an interstitial Au atom in fluorinated silicate glass (SiOF) containing 7% F (ensemble mean over amorphous models, lowest-energy site in each) was studied in PBEsol on r2SCAN geometries (remark: not checked against measurements; the glass is a bond-switching model), where its transition level above valence band (+1/0) equals 3.17 eV and its transition level above valence band (0/-1) equals 3.30 eV. Within G0W0@r2SCAN + r2SCAN relaxation energies, a B-on-O substitution in cubic La2O3 (#206) (remark: r2SCAN misplaces the host's 4f levels; an unsure finite-size correction; the host's gap may be too narrow; not converged with the cell's size; not checked against measurements) is found to have a transition level above valence band (+5/+4) of 2.70 eV. A C-on-Si antisite neighboring a Si-on-C antisite in 4H-SiC (ground-state structure at each charge state q) was studied in r²SCAN (remark: not checked against measurements), where its transition level above valence band (+1/0) equals 0.21 eV, its pressure coefficient of the transition level's height above the valence band (+1/0) equals 5 meV/GPa and its pressure coefficient of the transition level's depth below the conduction band (+1/0) equals -3 meV/GPa. an adsorbed Ni adatom on a free-standing single puckered layer of SnSe was studied in r2SCAN+rVV10 (remark: the same atoms are lower as another defect; an unsure charge correction; such values missed their lab check), where its transition level above valence band (+2/+1) equals 0.01 eV, its transition level below conduction band (+2/+1) equals 1.38 eV and its transition level relative to the vacuum level (+2/+1) equals -4.65 eV. Within HSE06, a vanadium-on-Y substitution in rhombohedral YOF (#166) (remark: less sure for a partly filled d or f shell; a charge may not be stable; the carriers may be the host's own; the host's gap may be too narrow; this method missed its lab check) is found to have a transition level above valence band (-2/-3) of 6.42 eV and a transition level below conduction band (-2/-3) of 0.22 eV. The Au interstitial in cubic BN was studied in DD-RSH-CAM (remark: a lower state may be missing; not converged with the cell's size; spin-orbit coupling matters here, and is left out; less sure for a partly filled d or f shell; the guest may have taken a host atom's site; this method missed its lab check), where its transition level above valence band (+2/+1) equals 1.27 eV, its transition level below conduction band (+2/+1) equals 5.27 eV, its transition level above valence band (+1/-1) equals 3.38 eV and its transition level below conduction band (+1/-1) equals 3.16 eV. Within dielectric-dependent range-separated hybrid r2SCAN, Cd on W's site in free-standing monolayer 2H-WS2 (remark: such values missed their lab check) is found to have a transition level above valence band (-1/-2) of 2.73 eV, a transition level below conduction band (-1/-2) of 0.20 eV and a transition level relative to the vacuum level (-1/-2) of -3.71 eV. A Cd-on-Ga substitution neighboring a P-on-N substitution in hexagonal GaN (ground-state structure at each charge state q) was studied in DD-r2SCAN (remark: the pair may not be bound; its two charges lie on unlike sites or axes; not checked against measurements), where its transition level above valence band (0/-1) equals 1.58 eV, its pressure coefficient of the transition level's height above the valence band (0/-1) equals 8 meV/GPa and its pressure coefficient of the transition level's depth below the conduction band (0/-1) equals 30 meV/GPa.